hydroxylated α-Al2O3(1-102) surface, 4.1 terminal OH groups and 4.1 bridging OH groups per nm², ordered monolayer of the aminosilane C12H29NSi (O-H* + R-SiMe2(NMe2) → O-SiMe2R* + HNMe2, R = octyl), 1-molecule cell, 2.05 molecules/nm² by rev-vdW-DF2 (remark: not checked against measurements) => SAM formation energy per molecule vs the unfunctionalized surface and gas-phase precursor (negative if exothermic) -1.45 eV, energy change per unit area on reaction of the gas with the uncoated surface (negative if energy is released) -3.0 eV/nm²
bare tetragonal SrTiO3(001), SrO-ended, ordered monolayer of the amine C18H39N (R-NH2 → RNH2*, R = octadecyl), 1-molecule cell, 3.3 molecules/nm² by rev-vdW-DF2 (remark: not checked against measurements) => SAM formation energy per molecule vs the unfunctionalized surface and gas-phase precursor (negative if exothermic) -2.18 eV, energy change per unit area on reaction of the gas with the uncoated surface (negative if energy is released) -7.2 eV/nm²
pristine (110) surface of rutile SnO2, ordered monolayer of the sulfonic acid C8H18O3S (R-SO3H → RSO3* + H*, R = octyl, H* on a surface anion), 2-molecule cell, 4.66 molecules/nm² by BEEF-vdW on rev-vdW-DF2 geometries (remark: not checked against measurements; sensitive to the slab's thickness; not every molecule is bonded to the surface) => SAM formation energy per molecule vs the unfunctionalized surface and gas-phase precursor (negative if exothermic) -2.12 eV
bare β-Ga2O3(010), ordered monolayer of the carboxylic acid C19H38O2 (R-COOH → RCOO* + H*, R = octadecyl, H* on a surface anion), 2.91 molecules per nm², 2 per cell by optB88-vdW on rev-vdW-DF2 geometries (remark: not checked against measurements; the uncoated surface has a lower, rebuilt form) => SAM formation energy per molecule vs the unfunctionalized surface and gas-phase precursor (negative if exothermic) -4.64 eV
pristine Rh(111), ordered monolayer of the phosphonic acid C11H25O3P (R-PO(OH)2 → RPO3H* + ½ H2, R = undecyl), 1-molecule cell, 4.02 molecules/nm² by optB88-vdW on rev-vdW-DF2 geometries (remark: not checked against measurements) => SAM formation energy per molecule vs the unfunctionalized surface and gas-phase precursor (negative if exothermic) -2.82 eV
bare monoclinic ZrO2(001), ordered monolayer of the alcohol C10H5F17O (R-OH → RO* + H*, R = 1H,1H,2H,2H-perfluorodecyl, H* on a surface anion), 2.48 molecules per nm², 2 per cell by rev-vdW-DF2 (remark: not checked against measurements; the surface may rebuild to a lower form) => SAM formation energy per molecule vs the unfunctionalized surface and gas-phase precursor (negative if exothermic) -2.74 eV, energy change per unit area on reaction of the gas with the uncoated surface (negative if energy is released) -6.8 eV/nm²
bare AlN(10-10) surface, ordered monolayer of the thiol C12H10S (R-SH → RS* + H*, R = biphenyl-4-yl, H* on a surface anion), 2-molecule cell, 2.59 molecules/nm² by r²SCAN+rVV10 on rev-vdW-DF2 geometries (remark: not checked against measurements) => SAM formation energy per molecule vs the unfunctionalized surface and gas-phase precursor (negative if exothermic) -3.94 eV
bare Au(111), ordered monolayer of the carboxylic acid C13H10O2 (R-COOH → RCOO* + ½ H2, R = biphenyl-4-yl), 3.43 molecules per nm², 1 per cell by BEEF-vdW on rev-vdW-DF2 geometries (remark: not checked against measurements; without the herringbone reconstruction) => SAM formation energy per molecule vs the unfunctionalized surface and gas-phase precursor (negative if exothermic) 0.18 eV, bare-surface work function Φ_0 5.37 eV
bare GaN(10-10) surface, ordered monolayer of the carboxylic acid C13H23F3O2 (R-COOH → RCOO* + H*, R = 12,12,12-trifluorododecyl, H* on a surface anion), 2-molecule cell, 4.06 molecules/nm² by BEEF-vdW on rev-vdW-DF2 geometries (remark: not checked against measurements) => SAM formation energy per molecule vs the unfunctionalized surface and gas-phase precursor (negative if exothermic) -3.74 eV
bare Cu(100), ordered monolayer of the alcohol C18H38O (R-OH → RO* + ½ H2, R = octadecyl), 4.51 molecules per nm², 2 per cell by r²SCAN+rVV10 on rev-vdW-DF2 geometries (remark: not checked against measurements) => SAM formation energy per molecule vs the unfunctionalized surface and gas-phase precursor (negative if exothermic) -2.09 eV, bare-surface work function Φ_0 4.65 eV
pristine Nb(110), ordered monolayer of the phosphonic acid C4H11O3P (R-PO(OH)2 → RPO3H* + ½ H2, R = butyl), 2-molecule cell, 3.72 molecules/nm² by r²SCAN+rVV10 on rev-vdW-DF2 geometries (remark: not checked against measurements) => SAM formation energy per molecule vs the unfunctionalized surface and gas-phase precursor (negative if exothermic) -3.59 eV, bare-surface work function Φ_0 4.68 eV
bare NiAl(110), ordered monolayer of the carboxylic acid C19H38O2 (R-COOH → RCOO* + ½ H2, R = octadecyl), 4.33 molecules per nm², 1 per cell by r²SCAN+rVV10 on rev-vdW-DF2 geometries (remark: not checked against measurements) => SAM formation energy per molecule vs the unfunctionalized surface and gas-phase precursor (negative if exothermic) -3.01 eV, bare-surface work function Φ_0 4.86 eV